{"compound": "ordered HfTa2.5Nb0.5C4", "space_group": "R3m", "method": "PET-MAD-S 1.6 (machine-learned potential)", "arithmetic mean of the Voigt and Reuss shear moduli [GPa]": 151.2, "VRH Young's modulus [GPa]": 377.4, "elastic tensor component C11 [GPa]": 447.3, "elastic tensor component C12 [GPa]": 133.8, "elastic tensor component C13 [GPa]": 176.9, "elastic tensor component C33 [GPa]": 378.5}
{"compound": "Mg2Cd2Zn2Se5S", "space_group": "C2", "method": "PBEsol", "formation energy from the elements [eV atom⁻¹]": -0.8}
{"compound": "Ca3ZnO4 (calcium zinc oxide)", "space_group": "Pmn21", "system": "neutral zinc-on-calcium antisite (ZnCa) (site 1 of 2), supercell of 32 atoms", "method": "HSE06", "theoretical widest gap in the density of states around EF [eV]": 3.701, "theoretical E_gap (HOMO-LUMO) [eV]": 3.701}
{"compound": "intermetallic Pt3Ni", "space_group": "I4/mmm", "system": "(100)-oriented surface, 7.7 Å thick film", "method": "PBEsol", "mean NN distance [Å]": 2.627, "slab thickness d between the centres of the outermost atoms [Å]": 5.663, "shortest interatomic distance [Å]": 2.589}
{"compound": "intermetallic Fe2ZnAl", "space_group": "I-4m2", "system": "(100)-oriented surface, 7.2 Å thick film", "method": "PBEsol", "net magnetic moment μ [μB per atom]": 1.1}
{"compound": "Sr2AsCl", "space_group": "R-3m", "system": "neutral arsenic-on-chlorine antisite (AsCl), supercell of 28 atoms", "method": "PBEsol", "remark": "doubtful: the moment doesn't fit the electron count, so bands are partly filled on this k-mesh", "net μ_spin per cell [Bohr magnetons]": 1.408, "maximum spin magnetic moment on a single atom [Bohr magnetons]": 0.327}
{"compound": "Cs2OsCl5Br", "space_group": "I4mm", "system": "(100)-oriented surface, 14.6 Å thick film", "method": "HSE06", "maximum spin magnetic moment on a single atom [Bohr magnetons]": 1.423}
{"compound": "K2SnSeTe", "space_group": "P21/m", "method": "HSE06", "V/N [Å³ per atom]": 40}
{"compound": "AgCuAl", "space_group": "I4mm", "system": "(100) surface, 7.8 Å film", "method": "PBEsol", "work function Φ [eV]": 4.2}
{"compound": "K3Ta2NbO9 (potassium tantalum niobium oxide)", "space_group": "Cmmm", "system": "vanadium dopant on a niobium site, substituted fraction x = 1/4", "method": "r²SCAN", "a-axis lattice constant [Å]": 5.627, "length of lattice vector b [Å]": 16.88, "c [Å]": 3.976, "average nearest-neighbor distance at the 6-coordinate dopant site [Å]": 1.913, "relative change in mean atomic volume [%]": -1.064}
{"compound": "intermetallic TiNbMoZn", "space_group": "P4mm", "system": "(110)-oriented surface, 9.2 Å thick film", "method": "LDA", "density of states N(E) averaged over approximately EF ± 0.2 eV [states/eV per atom]": 0.934}
{"compound": "NiAgCu2", "space_group": "R3m", "method": "HSE06", "remark": "doubtful: it includes the strain energy of another functional's geometry", "formation energy from the elements [eV atom⁻¹]": 0.1}
{"compound": "monoclinic LaTaO4", "space_group": "P21/c", "system": "Cd substituting for Ta, 1 in 4", "method": "PBEsol+SOC", "remark": "doubtful: the moment doesn't fit the electron count, so bands are partly filled on this k-mesh", "net μ_spin per cell [Bohr magnetons]": 1.553, "maximum spin magnetic moment on a single atom [Bohr magnetons]": 0.475, "maximum magnitude of the site-projected orbital moment [Bohr magnetons]": 0.004}
{"compound": "Sn5Se5S", "space_group": "C2/m", "method": "PET-OMAD-S (machine-learned potential)", "bulk modulus K [GPa]": 44}
{"compound": "Pt2Te3 (platinum telluride)", "space_group": "R-3m", "method": "mBEEF", "density of states N(E) averaged over approximately EF ± 0.4 eV [states/eV per atom]": 0.304}
{"compound": "MnB (manganese boride)", "space_group": "Cmcm", "system": "(001)-oriented surface, 17.6 Å thick film", "method": "r²SCAN", "surface energy σ [J/m2]": 2.9}